According to PBEsol, PtSrH3 in Pm-3m has a ρ_calc of 8.63 g cm⁻³ and a density of states at the Fermi level of 0.14 per eV per atom. At the r²SCAN level, Ti6PbSb in Pm-3 shows a volume of 18.3 A^3/atom. At the PBEsol level, Tl3Sr in P63/mmc shows a ρ(300 K) for 8 nm × 8 nm wire of 44.4 μΩ·cm. At the PBEsol, Reuss's bound at 300 K level, YRhP in P63/mmc shows a PBEsol-calculated K_Reuss at room temperature of 122.8 GPa. According to r²SCAN, Pb2ScLu3Te2 in P3m1 has a volume of 28.4 A^3/atom. At the r²SCAN level, HgLi2GeSe4 in Pmn21 shows a ρ_calc of 5.04 g cm⁻³, a formation energy with respect to competing phases of -6 meV atom⁻¹ and an E_coh per atom of 2.97 eV atom⁻¹. In experiments on it, the density is 5.119 g/cm³ (orthorhombic, calculated from X-ray cell). At the PBEsol level, GaNb2C MAX phase shows a room-temperature resistivity of 21.0 μΩ·cm. According to a learned potential, harmonic, on a structure that the potential relaxed and DFT didn't, LiBH4 in P212121 has a frequency of the softest zone-centre optic mode with a machine-learning interatomic potential (negative when imaginary) of 101 cm^-1, a highest Γ-point phonon frequency without LO-TO splitting (machine-learning potential) of 2515 cm^-1, a phonon ω_min over cell-doubling q (ML potential, < 0 if imaginary) of 79 cm^-1, a MLIP minimum phonon frequency ω_min (negative if imaginary, otherwise 0) of 0 cm^-1, a maximum phonon frequency (machine-learning potential) of 2517 cm^-1 and a MLIP-predicted mean phonon wavenumber of 1020 cm^-1. At the r²SCAN level, K2Lu3Zn6Ge4 in P-3m1 shows a ratio of the second-smallest to the smallest plasma frequency of 12.2. According to r²SCAN, ReAuO4 in P3121 has an enthalpy of formation of -1.19 eV atom⁻¹. At the r²SCAN level, CoLiSe2 in P-3m1 shows an enthalpy of formation of -0.73 eV atom⁻¹. At the r²SCAN level, La2SiO4Te in Pbcm shows a largest principal effective mass of holes of 5.98 m₀, a separation ΔE between the top valence band and the next lower band at the hole band edge of 0.12 eV, a closest approach in energy of the next band to the lowest conduction band in the vicinity of the CBM of 0.00 eV, a smallest energy separation to the next band among states near the valence band maximum of 0.00 eV, a magnitude of the exchange splitting of the conduction band edge of 0.00 eV and an energy separation between the VBM and the opposite-spin valence band edge of 0.00 eV.